Simulation summary

Formula  Case  Functional  Remark  Activation barrier from the separately adsorbed reactants [eV]
reaction Ti(N(CH3)2)2Cl2* + H* → Ti(N(CH3)2)2Cl* + HCl* on Al-terminated γ-TiAl(110)  -  optB88-vdW//rev-vdW-DF2  the same calculation in rev-vdW-DF2 missed its lab check  2.41
surface reaction MoO2Cl2(ads) + Si(ads) → MoO2Cl(ads) + SiCl(ads) on Mo(111)  -  optB88-vdW//rev-vdW-DF2  the same calculation in rev-vdW-DF2 missed its lab check; the top lies below the separated reactants or products  0.45
the reaction SiH4* + I* → SiH3* + HI* on Si-terminated Mo3Si(110)  -  r²SCAN+rVV10//rev-vdW-DF2  the same calculation in rev-vdW-DF2 missed its lab check  1.71
the reaction Ru(dmpd)* + O* → Ru* + CH3C(CH2)CHC(CH3)CH2O* on Ru(10-11)  dmpd: 2,4-dimethylpentadienyl  optB88-vdW//rev-vdW-DF2  the same calculation in rev-vdW-DF2 missed its lab check; the saddle is only one stage's, and another may be higher; a much lower path may exist; DFT didn't follow the whole path  3.01
SiF* + H* → HF* + Si* step on the Si-terminated (112) facet of tetragonal WSi2  -  optB88-vdW//rev-vdW-DF2  the same calculation in rev-vdW-DF2 missed its lab check; the surface itself rearranges  1.98
reaction Ir(acac)(CO)2* + O* → Ir(CH3C(O)CC(CH3)O)(CO)2* + OH* on Ir(211)  acac: acetylacetonate  RPBE//rev-vdW-DF2  -  2.40
surface reaction Al(C2H5)* + H* = Al* + C2H6* on the Al/Ni-terminated (110) facet of NiAl  -  optB88-vdW//rev-vdW-DF2  the same calculation in rev-vdW-DF2 missed its lab check  1.73
TiF4* + AlH3* → AlH3F* + TiF3* on Al3Ti(110) (Al termination)  -  rev-vdW-DF2  this method missed its lab check  1.03
hydrogen abstraction from NH3* by hfac* yielding NH2* and Hhfac* on the (211) face of rhodium  Hhfac: hexafluoroacetylacetone (enol), hfac: hexafluoroacetylacetonate  RPBE//rev-vdW-DF2  a lower minimum lies just before the saddle  1.03
surface step IrCl* + H* → Ir* + HCl* on IrAl(110) terminated by both Al and Ir  -  optB88-vdW//rev-vdW-DF2  the same calculation in rev-vdW-DF2 missed its lab check  1.97
the reaction Ta(C2H5)Cl4* + H* → TaCl4* + C2H6* on Al-terminated Al3Ta(110)  -  optB88-vdW//rev-vdW-DF2  the same calculation in rev-vdW-DF2 missed its lab check; a lower minimum lies just before the saddle  0.30
step in which adsorbed Ti(NH2)F3 and adsorbed H react to give adsorbed Ti(NH2)F2 and adsorbed HF on N/Ti-terminated TiN(100)  -  rev-vdW-DF2  this method missed its lab check; freeing the products takes more than this barrier; a reactant or product has no intact minimum  2.18
the reaction RuF5* + AlCl2* → RuF4* + AlCl2F* on Al-terminated RuAl(100)  -  rev-vdW-DF2  this method missed its lab check  0.63
reaction H2O* + O* → 2 OH* on Si-terminated PtSi(011) (axes b < a < c)  -  rev-vdW-DF2  this method missed its lab check; the surface itself rearranges  0.01
BF* + H* -> HF* + B* step on the W(110) slab  -  optB88-vdW//rev-vdW-DF2  the same calculation in rev-vdW-DF2 missed its lab check; only an estimate, as no saddle converged  2.58
reaction Sc(CH3)Cp2* + H* → ScCp2* + CH4* on Al/Sc-terminated Al3Sc(111)  -  optB88-vdW//rev-vdW-DF2  the same calculation in rev-vdW-DF2 missed its lab check; the barrier may be far too high, as the path may not begin at the reactant's lowest pose  1.36
reaction RhF* + H* → Rh* + HF* on Si-terminated MnP-type RhSi(011) (axes b < a < c)  -  RPBE//rev-vdW-DF2  a bond is so stretched that an adsorbate may be little more than its pieces; the saddle is only one stage's, and another may be higher; the barrier may be far too high, as the path may not begin at the reactant's lowest pose; the path may not begin at the reactant's pose; DFT didn't follow the whole path  1.31
the reaction NH* + O* → OH* + N* on Si-terminated NiSi2(111)  -  r²SCAN+rVV10//rev-vdW-DF2  the same calculation in rev-vdW-DF2 missed its lab check; a lower minimum lies just before the saddle; the top lies below the separated reactants or products  -0.16
surface reaction CH3C(CH)O(ads) + O(ads) → CH3C(C)O(ads) + OH(ads) on Ni(111)  -  optB88-vdW//rev-vdW-DF2  the same calculation in rev-vdW-DF2 missed its lab check  1.33
the reaction Al(N(CH3)2)3* + CoCl2* → Al(N(CH3)2)3Cl* + CoCl* on Al/Co-terminated CoAl(110)  -  RPBE//rev-vdW-DF2  the barrier may be far too high, as the path may not begin at the reactant's lowest pose  1.52